Calculated properties

Crystal & Symmetry & System & Method & Remark & Result \\
\hline
2×1-reconstructed Si(100) slab with both atoms of every dimer singly H-terminated & - & Si atom (in F2Si; bonded to 2 F, and to 2 Si of the surface) of reacted SiF2 (inserted into a surface Si-Si bond), adsorbed at a surface density of 0.85 × 10¹⁴ per cm² & r2SCAN on r2SCAN+rVV10 geometries & other products may be lower & Bader charge of Si (ground state) 1.62 e; Bader charge of Si (with the core hole, counting its charge) 0.89 e; adsorbate's gain of Bader electrons with the core hole (which overstates the charge transfer) 1.50 \\
tetragonal Zr₂Al & I4/mcm & - & r2SCAN + Boltzmann transport with electron-phonon scattering & this method missed its lab check & phonon-limited resistivity at 295 K (along a) 52.2 μΩ cm; phonon-limited resistivity at 295 K (along c) 31.8 μΩ cm; phonon-limited resistivity at 295 K (from the conductivity's mean over directions) 43.0 μΩ cm; electron mean free path at 295 K, as ρλ over the phonon-limited resistivity 2.97 nm \\
low-density amorphous InGaZnO₄ (5.24 g/cm³) & - & Ga atom (bonded to 4 O; 3.97 Å from the defect) at an O vacancy (charge 0; the missing O was bonded to 1 Ga and 2 Zn; nearest metals Ga at 1.4 Å, Zn at 1.6 Å, Zn at 2.4 Å, Zn at 3.2 Å and In at 3.5 Å) & DFT (r2SCAN) & such values missed their lab check; a learned potential made the glass & quadrupole coupling C_Q of ⁷¹Ga 24.8 MHz; field-gradient asymmetry η 0.80 \\
aqueous conversion of [MoOCl2(OH)2(H2O)]⁻ (distorted octahedral, doublet) to [MoOCl2(OH)2]⁻ (trigonal bipyramidal, doublet) & - & atom balance closed with H2O(liq) & r2SCAN-D4/SMD//B3LYP-D4 with no outer waters & not checked against measurements & standard Gibbs energy change at 25 °C -4.2 kJ/mol \\
H in an interstitial site at the Si-terminated CoSi₂(111)–Ru(0001) coincidence boundary & - & Γ = 1/0.86 atoms/nm², 7:13 interface supercell, twisted by 5.2°, Ru lattice strained 2% and 2% & DFT (PBEsol) & not checked against measurements; an idealized interface, with no sites tried inside the Ru & segregation energy from an interstitial site in bulk CoSi2 (negative if bound) (most stable site) -0.89 eV \\
tetragonal ZrO₂ (P42/nmc) in which strontium takes 6.25% of the metal sites by successively filling neighboring metal planes normal to the polar phase's c axis and is compensated by vacancies at 3.12% of the oxygen positions & - & relaxed lattice, Zr₃₀Sr₂O₆₂ simulation cell & DFT (PBEsol) & the same calculation in r2SCAN+rVV10 missed its lab check; the tetragonal cell is distorted, and is tetragonal only on average & mean static permittivity (at fixed strain) 32.9; lowest principal static permittivity (at fixed strain) 29.7; middle principal static permittivity (at fixed strain) 33.4; highest principal static permittivity (at fixed strain) 35.7 \\
two H sitting in one O vacancy of amorphous In-Ga-Zn oxide having In:Ga:Zn = 2:1:2 & - & per-site values, averaged & r2SCAN + transition-state theory & a learned potential made the glass; not checked against measurements & log10 of the lowest-barrier hop's rate per second (charge 0, H moves among the metals, at 100 °C) 5.5; log10 of the lowest-barrier hop's rate per second (charge 0, H moves among the metals, at 250 °C) 7.7; log10 of the lowest-barrier hop's rate per second (charge 0, H moves among the metals, at 400 °C) 8.9 \\
a-Al₂O₃ with a surface OH coverage of 7.2 per nm² & - & full inhibitor layer of aniline (bound by aniline + OH* → C6H6N* + H2O), A = 1.11 nm², θ = 4.5 molecules nm⁻² & optB88-vdW//r2SCAN+rVV10 & r2SCAN+rVV10 missed its lab check on layers' densities and losses; one patch of a glass that a learned potential made; the full layer is unfavourable at 200 °C and 100 Pa; the slab has a lower form & mean reaction energy per molecule 0.20 eV; reaction energy of putting back the most weakly held molecule 0.27 eV \\
the gas-phase reaction BMe3 + H2S → BMe2(SH) + CH4 & - & - & r2SCAN-D4//PBE0-D3(BJ) & not checked against measurements & reaction enthalpy at 298 K -87.3 kJ/mol \\
diffusion of the interstitial O along the Σ3 (112)[1-10] symmetric tilt grain boundary in L12 Al3Sc & - & - & DFT (r2SCAN) & not checked against measurements & migration barrier (along [1-10]) 1.26 eV; migration barrier (along [11-1]) 1.70 eV; migration barrier in the easiest direction minus the bulk's 0.67 eV; migration barrier in the easiest direction minus the bulk's, plus the segregation energy -0.56 eV \\
bare W(110) & - & reaction HfCp(NMe2)3 → Hf(C5H5)(NMe2)2* + NMe2* (HfCp(NMe2)3 = (cyclopentadienyl)tris(dimethylamido)hafnium) at a full inhibitor layer of benzotriazole (bound by benzotriazole → C6H5N3*; 2.0 per nm²), 1.48 nm² cell & rev-vdW-DF2//r2SCAN+rVV10 & not checked against measurements; an unconfirmed saddle & transition-state energy (relative to the separated reactants) 1.59 eV; activation barrier (from the adsorbed state) 2.63 eV; shift of the transition-state energy by the inhibitor (inhibited less uninhibited surface, each at its best site) 3.97 eV \\
InAs & - & indium monovacancy (V_In), net charge -3 per defect, number density 1 x 10^20/cm^3, scattering by free charge carriers excluded & HSE06 (partly with r2SCAN force constants) + T-matrix and Boltzmann transport & the same calculation in r2SCAN missed its lab check on dopants that give free carriers; the defect's scattering is probably a little low; from a small supercell, whose images affect the defect strongly; a lower structure may have been missed; this charge state may not be the stable one & mean phonon-defect scattering rate (0.5 THz) 0.63 ns⁻¹; mean phonon-defect scattering rate (1 THz) 21 ns⁻¹; mean phonon-defect scattering rate (1.5 THz) 77 ns⁻¹; mean phonon-defect scattering rate (2 THz) 100 ns⁻¹ \\
the reaction SiCl3* → SiCl2* + Cl* on Ru/Si-terminated CsCl-type RuSi(110) & - & - & optB88-vdW//rev-vdW-DF2 & the same calculation in rev-vdW-DF2 missed its lab check; the saddle is mainly another motion than the bond's breaking & activation barrier from the adsorbed reactant 0.80 eV \\
amorphous SiO2 with 4.1 OH per nm² & - & reaction O-H* + Mo(PhEt)2 → O-Mo(PhEt)(PhEt·H)* (Mo(PhEt)2 = bis(ethylbenzene)molybdenum) at a full inhibitor layer of bis(dimethylamino)dimethylsilane (bound by SiMe2(NMe2)2 + H* → SiC4H12N* + C2H7N; 2.1 per nm²), 1.45 nm² cell, gas at 10 Pa & transition-state theory on r2SCAN+rVV10 & not checked against measurements; one patch of a glass that a learned potential made; the product can fall back, so it assumes a further step that takes 1 s; the slab has a lower form; with estimated vibrations & log10 of the net rate per site in s⁻¹, ignoring competing reactions (150 °C) -23.9; log10 of the net rate per site in s⁻¹, ignoring competing reactions (250 °C) -22.3; log10 of the net rate per site in s⁻¹, ignoring competing reactions (350 °C) -21.3 \\
substitutional defect Ti_Se in an unsupported 2H-WSe₂ sheet one monolayer thick & - & - & hybrid DFT (HSE06) & such sites, shapes and spins missed their lab check & net spin moment (charge +1) 1 μB; distance from the Ti atom to its nearest neighbour, W (charge +1) 2.58 Å; Bader charge of the Ti atom (charge +1) 1.16 e; net spin moment (charge 0) 0.0 μB; distance from the Ti atom to its nearest neighbour, W (charge 0) 2.61 Å; Bader charge of the Ti atom (charge 0) 1.12 e \\
third TS in the Sn-O bond-breaking reaction between HF₂⁻(aq) and the SnO₂ model cluster Sn(OH)₃-OSn(OH)₃ & - & 3 further explicit waters, etchant at 1 mol/L, a path on which the metal first binds the new group; at this point: Sn-O breaks & B3LYP-D4/C-PCM & - & Sn-O distance (bond to the leaving group) 3.095 Å; magnitude of the imaginary frequency 103 cm-1 \\